{"formula": "diamond (C)", "case": "Tiᵢ, minimum-energy geometry along the jump path", "xc": "r2SCAN meta-GGA", "remark": "this method missed its lab check", "lowest eigenvalue of the elastic dipole tensor in charge state 0 (positive for lattice expansion) [eV]": 21.5, "intermediate principal elastic dipole component, charge 0 (sign convention: positive = expansive) [eV]": 21.5, "elastic dipole tensor, max. principal value (q = 0, > 0 for expansion) [eV]": 133.1}
{"formula": "non-crystalline HfO₂ with 6.7 surface OH groups per square nanometer", "case": "reaction O-[C3H9Si]* + HfCl4 → O-HfCl3* + [C3H9Si]Cl at a full inhibitor layer of (dimethylamino)trimethylsilane (bound by SiMe3(NMe2) + H* → SiC3H9* + C2H7N; 2.5 per nm²), less one molecule per cell,, 10 Pa gas pressure, 1.19 nm² cell", "xc": "transition-state theory on ωB97M-V//r2SCAN+rVV10", "remark": "not checked against measurements; one patch of a glass that a learned potential made; with estimated vibrations", "log10 of the surface reaction rate constant relative to the adsorbed state, k in s⁻¹, T = 250 °C": -9.6}